1. beta-N4Si3 [P6_3/m, No. 176], P_{Si}-P_{Si} pair, charge -2, atom: P with 4 N at 1.53 to 1.71 Å, part of the defect: r²SCAN ΔSCF (remark: such values missed their lab check, which had only other elements) core-level P 2p binding-energy shift (relative to P on Si's site at charge +1) -2.29 eV, initial-state part of the P 2p shift (relative to P on Si's site at charge +1) -2.31 eV, final-state (screening) part of the P 2p shift (relative to P on Si's site at charge +1) 0.02 eV
2. α-quartz O2Si [P3_221, No. 154], P_{Si}-N_{O} pair, charge 0, atom: P with 1 N at 1.52 Å and 3 O at 1.57 to 1.58 Å, part of the defect: HSE06 ΔSCF on r²SCAN geometries (remark: such values missed their lab check, which had only other elements) core-level P 2p binding-energy shift (relative to P on Si's site at charge +1) -2.72 eV
3. zinc-blende Si0.5Ge0.5, F_{i}-P_{Ge} pair, an ordered alloy, charge 0, atom: P with 4 Si at 2.33 to 2.68 Å, part of the defect: PBEsol ΔSCF on r²SCAN geometries (remark: such values missed their lab check, which had only other elements; one k-point can split like atoms by about 0.3 eV) core-level P 2p binding-energy shift (relative to P on Ge's site at charge +1) -0.75 eV
4. hexagonal GaN, P_{N}-F_{N} pair, charge 0, atom: P with 4 Ga at 2.22 to 2.28 Å, part of the defect: HSE06 ΔSCF on r²SCAN geometries (remark: such values missed their lab check, which had only other elements) core-level P 2p binding-energy shift (relative to P on Ga's site at charge +2) -6.23 eV
5. 4H-CSi [P6_3mc, No. 186], P_{Si}-F_{C} pair, 4H polytype, charge +2, on the C site with 4 Si at 1.89 Å and the Si site with 4 C at 1.89 to 1.90 Å, atom: P with 3 C at 1.83 to 1.87 Å, part of the defect: HSE06 ΔSCF on r²SCAN geometries (remark: such values missed their lab check, which had only other elements) core-level P 2p binding-energy shift (relative to P on Si's site at charge +1) -1.60 eV
6. zinc-blende InP [F-43m], B on In's site, charge 0, atom: P with 1 B at 2.08 Å and 3 In at 2.62 Å, 2.1 Å from the defect: HSE06 ΔSCF on r²SCAN geometries (remark: such values missed their lab check, which had only other elements; one k-point can split like atoms by about 0.3 eV) core-level P 2p binding-energy shift (relative to the perfect crystal) 0.36 eV
7. diamond-cubic Ge [Fd-3m], P on Ge's site next to interstitial F, at the measured lattice, charge 0, atom: P with 4 Ge at 2.40 to 2.62 Å, part of the defect: PBEsol ΔSCF on r²SCAN geometries (remark: such values missed their lab check, which had only other elements; one k-point can split like atoms by about 0.3 eV; less sure, as charge may have moved towards the hole) core-level P 2p binding-energy shift (relative to P on Ge's site at charge +1) -0.54 eV
8. zinc-blende GaP, P_{i} defect, charge +1, atom: P with 1 P at 2.19 Å and 3 Ga at 2.35 to 2.45 Å, bonded to the defect's own P: PBEsol ΔSCF on r²SCAN geometries (remark: such values missed their lab check, which had only other elements) core-level P 2p binding-energy shift (relative to the perfect crystal) 0.64 eV
9. 2H-MoS2 [P6_3/mmc, No. 194], Vac_{S}-P_{S} pair, 2H polytype, at the measured lattice, charge -1, atom: P with 3 Mo at 2.40 to 2.46 Å and 2 S at 3.07 to 3.09 Å, part of the defect: r²SCAN ΔSCF (remark: such values missed their lab check, which had only other elements) core-level P 2p binding-energy shift (relative to P on S's site at charge -1) 0.04 eV, initial-state part of the P 2p shift (relative to P on S's site at charge -1) 0.09 eV, final-state (screening) part of the P 2p shift (relative to P on S's site at charge -1) -0.05 eV
10. Al2O3/In-terminated InP(001), P atom (bonded to 4 In at 2.55 to 2.56 Å; 8.0 Å into the InP from the interface) in a stack: HSE06 ΔSCF (remark: atoms' shifts narrowly missed their lab check; one small model of the interface) core-level P 2p binding-energy shift (relative to the mean line inside the InP) 0.01 eV
11. fully strained GaP on Si(001), P atom (bonded to 4 Ga at 2.36 to 2.37 Å; 6.8 Å into the GaP from the interface) in a stack: HSE06 ΔSCF (remark: atoms' shifts narrowly missed their lab check; one small model of the interface) core-level P 2p binding-energy shift (relative to the mean line inside the GaP) -0.01 eV
12. sinoite (N2OSi2), P_{Si} defect, charge -1, atom: P with 1 O at 1.61 Å and 2 N at 1.76 to 1.78 Å, part of the defect: PBEsol ΔSCF on r²SCAN geometries (remark: such values missed their lab check, which had only other elements) core-level P 2p binding-energy shift (relative to P on Si's site at charge +1) -3.66 eV